SmAuPb (P63/mmc) by r²SCAN → Sm 5d partial density of states at the Fermi level per eV per Sm atom 0.74, Au 5d partial density of states at the Fermi level per eV per Au atom 0.10, Pb 6s partial density of states at the Fermi level per eV per Pb atom 0.020, Pb 6p partial density of states at the Fermi level per eV per Pb atom 0.26
Na2PmSmS4 (P2/m) by r²SCAN → ΔE_f -2.1 eV/atom